DFT results

Fe₅Ni₇ in P4/mmm, (113)-oriented surface, slab: large | r2SCAN | C adsorption energy (r2SCAN) 2.36 eV | O adsorption energy (r2SCAN) -0.79 eV | E_ads(C) − E_ads(O) (r2SCAN) 3.15 eV
K₂HoWO₄(PO₄) in Ibca | r2SCAN (remark: 4f moments left out) | magnetic moment per atom 0.00 μ_B/atom
N3SeS4Cl5 in P21/c | r2SCAN+rVV10 | bulk modulus 15 GPa
Cu2ZnSiTe4 in I-4 | r2SCAN | magnetic moment per atom 0.00 μ_B/atom
Sr₂HfS₄ in Pbca | r2SCAN+rVV10 | density 4.46 g/cc | energy above the convex hull of competing phases 60 meV/atom | energy of cohesion 5.43 eV per atom
ruthenium monohydride (RuH) in Fm3̄m, (311)-oriented surface | r2SCAN | E_surf 1.81 J/m^2
Sr₂Rh₃Ga₉ in C2/c, neutral gallium-site vacancy, Ga-rich conditions | r2SCAN | energy of formation 1.29 eV
K₂PdTe₂ in Immm | r2SCAN+rVV10 | density 4.58 g/cc | energy above the convex hull of competing phases -32 meV/atom | energy of cohesion 3.19 eV per atom
SrMg₆Al₂ in R3̄m | r2SCAN+rVV10 | density 2.07 g/cc | energy above the convex hull of competing phases 151 meV/atom | energy of cohesion 2.21 eV per atom | N(E_F) 0.32 per eV per atom
TiWB in Cmcm, (010)-oriented surface | r2SCAN | H₂O adsorption energy ΔE_ads in the molecular state from r2SCAN -0.89 eV
Sc5Hf3N8 in R-3m | r2SCAN | ΔE_f -2.15 eV per atom
nickel pyrovanadate (Ni₂V₂O₇) in C2/m | r2SCAN+U | magnetic moment per atom 0.00 μ_B/atom
Bi₃PdTa₁₂O₃₆ in P1 | r2SCAN (remark: the magnetic order is undecided) | highest magnetic moment on any atom 1.50 μ_B | spontaneous magnetization 0.05 T | E(lowest non-FM order) − E(FM) 0.0 meV per magnetic atom
V₆Mo₅Ir in Immm | r2SCAN | magnetic moment per atom 0.00 μ_B/atom
MgPd₂ in Pnma, (210)-oriented surface | r2SCAN | work function 4.41 eV
MgCdZn₂S₄ in I4̄2m | r2SCAN | magnetic moment per atom 0.00 μ_B/atom